Computed values

HSE06 on r2SCAN geometries run on non-crystalline Ga2O3, Ga atom (bonded to 5 O; 3.19 Å from the defect) at interstitial H (charge +1; as a hydroxyl; nearest metals Ga at 2.5 Å, Ga at 2.6 Å, Ga at 2.6 Å, Ga at 3.2 Å and Ga at 3.3 Å) (remark: such values missed their lab check; a learned potential made the glass) finished: ⁷¹Ga QCC (C_Q) = -13.5 MHz
transition-state theory on rev-vdW-DF2//r2SCAN+rVV10 run on clean C54-TiSi2(001), bis(cyclopentadienyl)ruthenium adsorbed, lateral cell area: 1.57 nm² (remark: not checked against measurements; includes a rearrangement of the surface; the adsorbed molecule has a nearly broken bond; the slab has a lower form) finished: Arrhenius Ea for molecular desorption at 250 °C = 2.06 eV, log10 of the molecular desorption rate constant in s⁻¹ at 150 °C = -7.8, log10 of the molecular desorption rate constant in s⁻¹ at 250 °C = -3.0, log10 of the molecular desorption rate constant in s⁻¹ at 350 °C = 0.1, log10 of the molecular desorption rate constant in s⁻¹ at 450 °C = 2.4
PBEsol on r2SCAN geometries run on BAs (space group F-43m), slip by 1/2[1-10] on (111), in the shuffle set, under 3% compressive strain along the plane's normal, counting the work against that constant stress (remark: not checked against measurements) finished: unstable stacking-fault energy, also relaxed sideways = 2863 mJ/m²
HSE06 on r2SCAN geometries run on SiGe (F-43m) at a substitutional B doping level of 8.7×10²⁰ cm⁻³ (Si-site dopant fraction x = 3.7%), periodically doped ordered alloy, neutral impurities, r2SCAN cell parameters from before doping, excluding SOC (remark: not checked against measurements) finished: conduction valley offset ΔEL from the band edge (undoped host) = 0.430 eV, doping shift ΔEL − ΔEc of the CB valley at L relative to the band edge = -0.031 eV